First-principles data

Compound & Symmetry & Case & Method & Remark & Result \\
\hline
polar orthorhombic (Pca21) Hf0.5Zr0.5O2 with Ge on 3.12% of the cation sites and Ti on 3.12% of the cation sites & - & no applied stress, Hf15Zr15GeTiO64 quasirandom supercell (one configuration), homogeneous reversal via polar-spacer layer interchange & r2SCAN+rVV10 & not checked against measurements & energy of the switched state relative to the initial state, with the dopant sites unchanged -0.9 meV per formula unit; spontaneous polarization Ps (half the switched charge along c) 48.9 μC/cm² \\
fluorinated rutile SnO2(110), with 9.3 F per nm² & - & reaction Sn* + NMe3(g) → Sn(NMe3)* at a top Sn atom (originally bonded to 5 O and 1 F), 1.29 nm² cell & ωB97M-V//r2SCAN+rVV10 & not checked against measurements; a state may be metastable; sensitive to the slab's thickness & ΔE_rxn for the ligand-uptake step -0.47 eV \\
LiNbO3-type lithium tantalate & - & Ag replacing Li & DD-RSH-CAM & a further charge may be stable & highest thermodynamically stable charge state 4 e; lowest stable charge state 0.00 e \\
a single W adatom on Mo(110) with Cu in a quarter of its top layer & - & - & transition-state theory on PBEsol with r2SCAN+rVV10's prefactor & not checked against measurements; the added element's arrangement is assumed; the prefactor is assumed, and may be tenfold off & per-path rate constant for adatom exchange with a surface atom at 25 °C 2e-05 s⁻¹; per-path rate constant for adatom exchange with a surface atom at 100 °C 0.054 s⁻¹; per-path rate constant for adatom exchange with a surface atom at 250 °C 430 s⁻¹; per-path rate constant for adatom exchange with a surface atom at 400 °C 63000 s⁻¹ \\
amorphous In-Zn oxide (In:Zn = 5:1) & - & hydroxyl's O at interstitial H (charge +1) & LAK ΔSCF on r2SCAN geometries & a learned potential made the glass; some sites include a lasting rearrangement of the glass & O 1s XPS BE shift variability between sites (1 SD, n = 28) 0.33 eV \\
a-InZnO (In:Zn = 2:1) & - & In atom (bonded to 5 O; 3.98 Å from the defect) at an O vacancy with one H 3.7 Å away (charge -1; as H on metal; the missing O was bonded to 1 In and 2 Zn; the metals nearest to the vacant site are Zn at 1.7 Å, In at 1.8 Å, Zn at 1.8 Å, Zn at 3.0 Å and In at 3.4 Å) & r2SCAN & not checked against measurements; a learned potential made the glass; it may ionize in a larger cell; metals trap two of the electrons, and in HSE06 such forms are almost never as stable as charge +1; without the cell's charged background, about 0.2 eV higher per unit of positive charge; with the core hole its sign may differ & In 1s binding energy shift without final-state effects, relative to the In average in the defect-free film -0.47 eV; initial-state ΔBE(In 1s) vs. the same atom without the defect 0.03 eV \\
gaseous MnCpF & - & name: (cyclopentadienyl)fluoromanganese & binary-encounter-Bethe (BEB) theory on G0W0 levels//ωB97X-D3(BJ) & not checked against measurements & rate coefficient for ionization by electron impact (Maxwell–Boltzmann distribution, k_BT_e = 2 eV) 4.5e-16 m³/s; rate coefficient for ionization by electron impact (Maxwell–Boltzmann distribution, k_BT_e = 3 eV) 3.3e-15 m³/s; rate coefficient for ionization by electron impact (Maxwell–Boltzmann distribution, k_BT_e = 5 eV) 2e-14 m³/s; rate coefficient for ionization by electron impact (Maxwell–Boltzmann distribution, k_BT_e = 10 eV) 1e-13 m³/s \\
amorphous In-Ga-Zn-O (In:Ga:Zn = 1:4:1) & - & O atom (bonded to 2 In and 2 Ga; to 1 In and 2 Ga without the defect; 2.62 Å from the defect) at an O vacancy with one H 2.6 Å away (charge -1; as H on metal; the missing O was bonded to 1 In and 2 Ga; the metals nearest to the vacant site are Ga at 1.4 Å, In at 1.9 Å, Ga at 2.1 Å, Zn at 3.1 Å and Ga at 3.4 Å) & LAK on r2SCAN geometries & such values missed their lab check; a learned potential made the glass; metals trap two of the electrons, and in HSE06 such forms are almost never as stable as charge +1 & ¹⁷O quadrupolar coupling constant C_Q 3.75 MHz \\
amorphous In-Ga-Zn-O (In:Ga:Zn = 5:1:6) & - & H atom (neighbours Zn at 1.63 Å (which has 3 O), Zn at 1.65 Å (3 O); nearest O at 2.89 and 2.91 Å) at an O vacancy holding one H (charge -1; as H on metal; the missing O was bonded to 1 In and 2 Zn; nearest metals Zn at 1.9 Å, Zn at 2.0 Å, In at 2.4 Å, In at 2.7 Å and Zn at 2.8 Å) & HSE06 on r2SCAN geometries & such values missed their lab check, which had only other elements; a learned potential made the glass; metals trap two of the electrons, and in HSE06 such forms are almost never as stable as charge +1 & electric quadrupole coupling constant C_Q of the ²H nucleus 0.088 MHz; quadrupole asymmetry parameter η 0.21 \\
zinc blende gallium(III) phosphide & #216 & migration of the Sc_Ga–V_Ga pair, path: the lowest for long-range travel, charge -3 & PBEsol & not checked against measurements & migration energy ΔEm 1.88 eV \\
dissociation of adsorbed AlI3 into adsorbed AlI2 and I on PF3-precovered Al/Rh-terminated RhAl(110) (3.0 PF3/nm²) & - & surface cell area 1.01 nm² & optB88-vdW//rev-vdW-DF2 & the same calculation in rev-vdW-DF2 missed its lab check on clean surfaces' barriers; the layer rearranges into a higher form than its reference, and a lower one may exist; no saddle, as the path falls straight to the products & apparent barrier along the proposed path, referenced to the gas-phase reactant -2.47 eV \\
clean Cu(111) & - & one impact of a neutral 50 eV Ar atom, target at 0 K, bombarded at 30° to the normal, line of incidence 0.53 and 1.92 Å from two Cu atoms in the top surface plane, depth zero at the highest host atom, negative on the vacuum side & r2SCAN molecular dynamics & one trajectory, not a mean & distance between the projectile and the closest atom at time 25.3 fs 1.27 angstrom; distance between the projectile and the closest atom at time 30.3 fs 1.72 angstrom; distance between the projectile and the closest atom at time 52.9 fs 2.01 angstrom; distance between the projectile and the closest atom at time 74.1 fs 2.96 angstrom; distance between the projectile and the closest atom at time 84.5 fs 3.50 angstrom; distance between the projectile and the closest atom at time 105.2 fs 4.39 angstrom \\
OH-covered (0001) face of α-Al2O3 bearing 15.3 bridging OH groups per square nanometre & - & ordered monolayer of the aminosilane C15H36N2Si (O-H* + R-SiMe2(NMe2) → O-SiMe2R* + HNMe2, R = 11-aminoundecyl), surface density 2.56 molecules per nm², 2 in each cell & BEEF-vdW on rev-vdW-DF2 geometries & this kind of calculation missed its lab check; such changes were mostly too negative & work function change upon coating (vacuum level shift, no band bending) 0.52 eV \\
the aqueous cleavage of the Si-O bond of Si(OH)F2-OSiH3 (a cluster model of SiO2) by HF & - & 6 further explicit waters, etchant at 1 mol/L, associative path & ωB97M-V/C-PCM//B3LYP-D4 & this method missed its lab check & ΔG‡ at 25 °C (maximum rise in G from the reactants or any prior minimum) 41.9 kJ mol⁻¹; log10 of the per-bond transition state theory rate in s⁻¹ at 25 °C in 1 M etchant 5.5 \\
monoclinic zirconium dioxide & - & Cl replacing O, charge +3, on the O site with 3 Zr at 2.05 to 2.16 Å, atom: Zr with 6 O at 2.00 to 2.30 Å and 1 Cl at 2.50 Å, 2.4 Å from the defect & r2SCAN & metastable, as the same atoms form a lower defect & net Bader charge on Zr in the ground state 2.59 e; Zr Bader charge variation ΔQ with respect to the perfect lattice -0.07 e \\
3C-silicon carbide & #216 & Pd replacing Si, q = +2 & r2SCAN + T-matrix & not checked against measurements; the defect's scattering is probably a little low; a charged defect's resonance can depend on the cell's size & lowest resonant phonon-scattering frequency, sharp or broad, from the scattering phase shifts 4.4 THz \\
iridium (111) surface, bare before adsorption, with 3.9 × 10¹⁴ O atoms/cm² adsorbed & - & 0.76 nm² surface cell & rev-vdW-DF2//r2SCAN+rVV10 & r2SCAN+rVV10 missed its lab check on level shifts & Φ 6.04 eV; work function change upon surface modification 0.28 eV \\
a single O adatom on W(211) & - & - & PBEsol & the same calculation in r2SCAN+rVV10 missed its lab check on barriers & surface migration energy by the hopping mechanism, easiest direction 0.976 eV; hopping diffusion barrier E_hop along the next-easiest direction after the easiest 1.614 eV \\
O interstitial at SiO2/4H-SiC interfaces on the two polar faces & - & 0.4 Å into the amorphous SiO2 from interface 2, the C face, (000-1), of 4H-SiC against SiO2, bonded to 1 C + 1 Si at charge +1, bonded to 3 Si at charge -2 & HSE06 & one site in one model & net spin polarization N↑ − N↓ in charge state 0 0.00 μ_B; minimum bond length at the O atom (O–C bond), charge state 0 1.439 angstrom; q_IAO(O), charge state 0 -0.68 e \\
homogeneous gas reaction SiCl(CH3)3 + O → SiCl(CH2)(CH3)2 + OH (abstraction by O) & - & - & ωB97M-V//ωB97X-D3(BJ) & this method missed its lab check on activation energies & activation enthalpy ΔH‡ at 298 K for the triplet pathway from isolated reactants 19.6 kJ mol⁻¹ \\
unsupported 6-cation-layer ZrO2 (101) slab cleaved from the tetragonal P42/nmc phase & - & clean slab co-doped (1 Al_Zr, 1 F_O) per 45 Å² cell, dopants in the outermost cation layer, indexed on a 3.6 × 3.6 × 5.2 Å cell & PBEsol on r2SCAN+rVV10 geometries & the same calculation in r2SCAN+rVV10 missed its lab check & dopant segregation energy referenced to the central layers of the film (negative values favour segregation) -0.963 eV per Al \\
B1-phase GaN with Mg occupying 37.5% and W occupying 12.5% of cation sites & - & fully relaxed Ga24Mg18W6N48 supercell, one special quasi-random structure & r2SCAN+rVV10 & - & crystal volume per cation-sublattice site 19.76 Å³ \\
HZO (HfZrO4) & #7 & Si–Ta complex (Si_Hf–Ta_Hf), orthorhombic (polar), alternately stacked (001) planes of Hf and Zr, defect charge +1, C1 point symmetry & RPBE at r2SCAN's lattice & - & average Si–O bond length over 4 bonds to the defect Si 1.701 angstrom \\
amorphous In-Ga-Zn-O (In:Ga:Zn = 3:1:2) & - & Ga atom (bonded to 4 O; 3.73 Å from the defect) at interstitial H (charge -1; as H on metal; nearest metals Ga at 1.7 Å, In at 1.9 Å, In at 2.3 Å, Zn at 3.2 Å and Ga at 3.5 Å) & HSE06 on r2SCAN geometries & such values missed their lab check; a learned potential made the glass; usually not the lowest form at this charge; the sign means little, as η is near 1 & C_Q(⁷¹Ga) -8.5 MHz \\